Computed values

Calculations on Zn incorporated on the Si sublattice in 4H-carborundum (4H polytype, charge -2, on the Si site with 4 C at 1.89 to 1.90 Å, atom: C with 3 Si at 1.82 Å and 1 Zn at 2.03 Å, 2.0 Å from the defect) with PBEsol ΔSCF on r2SCAN geometries (remark: such values missed their lab check) yield a core-level C 1s binding-energy shift (relative to the same site in the perfect crystal) of -1.67 eV and a core-level C 1s binding-energy shift (relative to the mean over C's sites in the perfect crystal) of -1.65 eV.
Calculations on an O atom (bonded to 3 Ga; 3.67 Å from the defect) at an O vacancy holding one H (charge +1; as H on metal; the missing O was bonded to 3 Ga; nearest metals Ga at 1.9 Å, Ga at 2.2 Å, Ga at 2.3 Å, Ga at 3.3 Å and Ga at 3.7 Å) in amorphous-phase Ga2O3 with LAK on r2SCAN geometries (remark: such values missed their lab check; a learned potential made the glass) yield a quadrupole coupling C_Q of ¹⁷O of 5.17 MHz.
With rev-vdW-DF2 with HSE06 band edges, we obtain for Ru incorporated on the Ga sublattice in CuAu-ordered GaAlAs2 (ordered alloy, elemental reference states for all atomic chemical potentials) (remark: not checked against measurements) a formation energy with Fermi level in mid gap of 2.52 eV and a most stable charge with Fermi level in mid gap of 1 e.
Calculations on the reaction C5H13O2Si* + H2O → C5H14O3Si + H* at a full inhibitor layer of trimethoxy(propyl)silane (bound by Si(nPr)(OMe)3 → SiC5H13O2* + CH2O* + ½ H2; 2.0 per nm²) on bare Mo(110) surface (in-plane cell area 1.54 nm², pressure of the gas 10 Pa) with transition-state theory on optB88-vdW//r2SCAN+rVV10 (remark: r2SCAN+rVV10 missed its lab check on layers' densities and losses; a higher saddle may lie on the way; a lower path may exist; the loss may only thin the layer; with estimated vibrations) yield a log10 of the net rate per site in s⁻¹, ignoring competing reactions (150 °C) of -16.8, a log10 of the net rate per site in s⁻¹, ignoring competing reactions (250 °C) of -13.3, a log10 of the net rate per site in s⁻¹, ignoring competing reactions (350 °C) of -10.9 and a log10 of the net rate per site in s⁻¹, ignoring competing reactions (450 °C) of -9.2.
Calculations on a Si atom (bonded to N and 3 C; one of 2 alike) of intact adsorbed SiMe3(NHSiMe3) on clean (-111) face of HfO2 in the monoclinic phase (coverage 0.76 × 10¹⁴ cm⁻²) with PBEsol ΔSCF on r2SCAN+rVV10 geometries (remark: not checked against measurements; at best metastable, as a reacted form is lower) yield a core-level Si 2p3/2 binding-energy shift (relative to Si bonded to N and 3 C in gaseous SiMe3(NHSiMe3)) of 0.44 eV.
With PBEsol, we obtain for CoSi2 (Fm-3m) (fluorite-type structure, in tension along [110], other stresses relaxed) a true tensile stress (at 13.8% tensile strain) of 27.2 GPa.
Calculations on an O atom (bonded to 5 In; to 4 In without the defect; 3.41 Å from the defect) at interstitial H (charge +1; as a hydroxyl; nearest metals In at 2.5 Å, In at 2.6 Å, In at 2.7 Å, In at 2.7 Å and In at 2.7 Å) in amorphous-phase In2O3 with HSE06 on r2SCAN geometries (remark: such values missed their lab check; a learned potential made the glass) yield a quadrupole coupling C_Q of ¹⁷O of 2.75 MHz.
Calculations on the reaction Si-O + H2 → Si-H + H-O of one molecule with one Si-O bond in amorphous carbon-doped silicon oxide (SiCOH) with a methyl/Si molar ratio of two thirds (represented by Si27C18O45H54) (minimum from a search over such bonds) with PBE0-D3(BJ) on r2SCAN+rVV10 geometries (remark: barely checked against measurements; the glass is a bond-switching model; probably about 0.2 eV too low, to judge by coupled cluster on molecules) yield a transition-state energy (relative to the free gas and the empty glass) of 2.36 eV.